Calculated properties

crystal & case & functional & remark & ΔE$_B$(Si 2p) relative to the same atom in the defect-free system [eV] \\
\hline
SiO2 on Si(001) (model 2) & Si atom (bonded to 1 O at 1.65 Å and 3 Si at 2.31 to 2.38 Å; 1.7 Å from the defect's centre; 1.2 Å into the Si from the interface) at an O vacancy with added H (charge -1; 1.1 Å into the Si from the interface) in a stack & r2SCAN ΔSCF on HSE06 geometries & atoms' shifts narrowly missed their lab check; one small model of the interface; the passivant doesn't stay bonded at the defect; the frozen core made Si's shifts 12% too large in test molecules & -1.25 \\